DFT results

compound; space group; method; calculated minimum direct band gap [eV]; density ρ [g/cm3]; decomposition energy ΔEd (compound minus competing phases) [meV atom⁻¹]
rhombohedral LaCuRe2O6; R32; HSE06; 2.61; 9.46; 192